Simulation summary

GGA-PBEsol predicts that VTaO4 (space group I-4m2) (AFM, alternating (001) planes) has a volume of 12.1 Å³ per atom.
GGA-PBE predicts that NdS (space group Fm-3m) has a density of 6.056 g/cm³, a mean distance to the nearest neighbour of 2.891 Å, a lattice constant a of 5.782 Å and a mean distance from the S site to its 6 nearest neighbours of 2.891 Å. Experimentally, it has a density of 6.36 g/cm³ (cubic) and a = 5.69 Å (NaCl type).